tetragonal V2MoAu (P4/mmm, tetragonal), (110)-oriented surface, 6.6 Å film by HSE06 → work function φ 4.59 eV
rhombohedral Fe2Co2Al (R-3m, rhombohedral), (0001)-oriented surface, 4.1 Å film by PBEsol+SOC → work function φ 4.00 eV